Computed values

Within r2SCAN+rVV10, SiF₄ on the fluorinated (001) surface of monoclinic HfO₂ carrying 7.6 bridging F atoms per nm² (intact molecule, surface coverage 0.95 nm^-2) (remark: one of several forms of this termination; the surface is metastable, as it has a lower form; at best metastable, as a reacted form is lower in r2SCAN+rVV10) is found to have a Bader charge on the adsorbate (net, positive for electron loss) of 0.03 e and a vacuum energy level shift on adsorption of 0.58 eV.

SiN(CH3)2 adsorbed on Si-terminated HfSi(210) (axes b < c < a) was studied in rev-vdW-DF2, where its Bader charge on the adsorbate (net) equals -0.41 e, its ΔΦ upon adsorption (1 adsorbate per 1.07 nm²) equals -0.39 eV and its wavenumber of the stiffest harmonic adsorbate mode equals 3020 cm-1.

CHCCH on Si-terminated CoSi₂(111) was studied in rev-vdW-DF2, where its Bader charge on the adsorbate (net) equals -1.44 e, its ΔΦ upon adsorption (1 adsorbate per 1.12 nm²) equals -0.38 eV and its wavenumber of the stiffest harmonic adsorbate mode equals 3089 cm-1.

Within rev-vdW-DF2, NH3 adsorbed on Mo(110) precovered with 3.6 Br per nm² (1.12 nm² cell) is found to have a Bader charge on the adsorbate (net) of 0.07 e, a change in surface work function after adsorption of -0.45 eV and a wavenumber of the stiffest harmonic adsorbate mode of 3433 cm-1.

RuF₄(ads) on RuAl(100) with Al termination and a precoverage of 9.3 Al/nm² (in-plane cell area 1.07 nm²) was studied in rev-vdW-DF2 (remark: an adsorbed state may be short-lived), where its Bader charge on the adsorbate (net) equals -3.33 e, its change in surface work function after adsorption equals 0.31 eV and its wavenumber of the stiffest harmonic adsorbate mode equals 468 cm-1.

Within r2SCAN+rVV10, SiH₃(NiPr₂) adsorbed on dehydrated a-SiO₂ with strained, exposed Si sites and a free OH density of 1.4 nm⁻² (intact molecule, surface coverage 0.69 nm^-2) (remark: one small patch, and a learned potential made the glass; the surface is metastable, as it has a lower form; at best metastable, as a reacted form is lower in r2SCAN+rVV10) is found to have a Bader charge on the adsorbate (net, positive for electron loss) of 0.08 e and a vacuum energy level shift on adsorption of -0.94 eV.

Within rev-vdW-DF2, Ir(111) slab carrying adsorbed Ir(cyclo[C(CHCH₃)CHCHCHCH]) is found to have a Bader charge on the adsorbate (net) of 0.15 e, a ΔΦ upon adsorption (1 adsorbate per 1.03 nm²) of -1.45 eV and a wavenumber of the stiffest harmonic adsorbate mode of 3158 cm-1.

Within rev-vdW-DF2, surface-bound Co(CH₃N(CH₂)CH₂CH₂N(CH₃)CH₃)Cl₂ on CoAl(110) with mixed aluminum–cobalt termination is found to have a Bader charge on the adsorbate (net) of -1.19 e, a ΔΦ upon adsorption (1 adsorbate per 1.6 nm²) of -1.34 eV and a wavenumber of the stiffest harmonic adsorbate mode of 3058 cm-1.

RuCp2 adsorbed on hydroxylated anatase TiO2(001), with 4.7 terminal OH per nm² (intact molecule, surface coverage 0.78 nm^-2) was studied in r2SCAN+rVV10 (remark: the real surface's reconstruction is left out), where its Bader charge on the adsorbate (net, positive for electron loss) equals 0.10 e and its vacuum energy level shift on adsorption equals -0.54 eV.

SiH3SiH2SiH2 adsorbed on Co/Si-terminated CoSi(100) was studied in rev-vdW-DF2 (remark: an adsorbate has partly split; some starts fell apart, so it may be short-lived), where its Bader charge on the adsorbate (net) equals 0.10 e, its ΔΦ upon adsorption (1 adsorbate per 1.17 nm²) equals -0.20 eV and its wavenumber of the stiffest harmonic adsorbate mode equals 2132 cm-1.

Within rev-vdW-DF2, CH3C(C)C adsorbed on Ru(0001) is found to have a Bader charge on the adsorbate (net) of -0.93 e, a ΔΦ upon adsorption (1 adsorbate per 1.02 nm²) of -0.34 eV and a wavenumber of the stiffest harmonic adsorbate mode of 3017 cm-1.

ZrI adsorbed on Si-terminated ZrSi2(021) (axes c < a < b) was studied in rev-vdW-DF2, where its Bader charge on the adsorbate (net) equals 0.76 e, its ΔΦ upon adsorption (1 adsorbate per 0.92 nm²) equals 0.25 eV and its wavenumber of the stiffest harmonic adsorbate mode equals 240 cm-1.

Within r2SCAN+rVV10, Hf(NEtMe)4 adsorbed on bare Si(100), with buckled dimers (p(2×2)) (intact molecule, surface coverage 0.42 nm^-2) is found to have a Bader charge on the adsorbate (net, positive for electron loss) of -0.26 e and a vacuum energy level shift on adsorption of -1.00 eV.

ZrCl₄ precursor or reactant on an unpassivated β-Ga₂O₃(010) surface (intact molecule, surface coverage 0.73 nm^-2) was studied in r2SCAN+rVV10 (remark: the surface is metastable, as it has a lower form; at best metastable, as a reacted form is lower in r2SCAN+rVV10; a bond of the surface opens), where its Bader charge on the adsorbate (net, positive for electron loss) equals 0.10 e and its vacuum energy level shift on adsorption equals 0.40 eV.

Ru(EtCp)2 adsorbed on a free sheet of graphene (intact molecule, surface coverage 0.77 nm^-2) was studied in r2SCAN+rVV10, where its Bader charge on the adsorbate (net, positive for electron loss) equals -0.01 e and its Φ(with adsorbate) − Φ(without adsorbate) equals -0.14 eV.

Ta(N(CH3)2)3(NH3) adsorbed on N-terminated ε-TaN(10-11) was studied in rev-vdW-DF2, where its Bader charge on the adsorbate (net) equals 0.07 e, its ΔΦ upon adsorption (1 adsorbate per 1.96 nm²) equals -1.05 eV and its wavenumber of the stiffest harmonic adsorbate mode equals 3432 cm-1.

Within rev-vdW-DF2, CH₃NH adsorbed on the silicon-terminated (021) face of the C49 polymorph of TiSi₂ (a axis shortest, b axis longest) is found to have a Bader charge on the adsorbate (net) of -0.72 e, a ΔΦ upon adsorption (1 adsorbate per 1.36 nm²) of -0.42 eV and a wavenumber of the stiffest harmonic adsorbate mode of 3283 cm-1.

Si2 adsorbed on Al-terminated γ-TiAl(110) was studied in rev-vdW-DF2, where its Bader charge on the adsorbate (net) equals -2.57 e, its ΔΦ upon adsorption (1 adsorbate per 1.37 nm²) equals 0.21 eV and its wavenumber of the stiffest harmonic adsorbate mode equals 340 cm-1.

Within r2SCAN+rVV10, TiF₄ on amorphous Al₂O₃ with 7.2 OH/nm² (intact molecule, surface coverage 0.90 nm^-2) (remark: partly dissociated, with a bond stretched by over 18%; one small patch, and a learned potential made the glass; the surface is metastable, as it has a lower form; a bond of the surface opens) is found to have a Bader charge on the adsorbate (net, positive for electron loss) of -0.27 e and a vacuum energy level shift on adsorption of 0.90 eV.

BBB adsorbed on Si-terminated IrSi(011) (axes b < a < c) was studied in rev-vdW-DF2, where its Bader charge on the adsorbate (net) equals -0.28 e, its ΔΦ upon adsorption (1 adsorbate per 1.57 nm²) equals 0.08 eV and its wavenumber of the stiffest harmonic adsorbate mode equals 1090 cm-1.

hexafluoroacetylacetone (enol) adsorbed on β-Si3N4(0001) with 6.0 F and 6.0 NH per nm² (intact molecule, surface coverage 0.67 nm^-2) was studied in r2SCAN+rVV10, where its Bader charge on the adsorbate (net, positive for electron loss) equals 0.00 e and its vacuum energy level shift on adsorption equals -0.24 eV.

Within r2SCAN+rVV10, 2,2,6,6-tetramethyl-3,5-heptanedione (enol) adsorbed on W(110), with half a layer of O in threefold hollows (2×1) (coverage 0.59 per nm², intact) is found to have a Bader charge on the adsorbate (net, positive for electron loss) of 0.04 e and a Φ(with adsorbate) − Φ(without adsorbate) of -1.18 eV.

Within r2SCAN+rVV10, C2H4 adsorbed on 4H-SiC(0001), with one OH on each top Si atom (coverage 1.02 per nm², intact) (remark: an idealized termination) is found to have a Bader charge on the adsorbate (net, positive for electron loss) of 0.01 e and a vacuum energy level shift on adsorption of -0.03 eV.

Within r2SCAN+rVV10, MoO2Cl2 adsorbed on bare Pd(111) (coverage 0.95 per nm², intact) (remark: at best metastable, as a reacted form is lower in r2SCAN+rVV10) is found to have a Bader charge on the adsorbate (net, positive for electron loss) of -0.27 e and a Φ(with adsorbate) − Φ(without adsorbate) of 0.49 eV.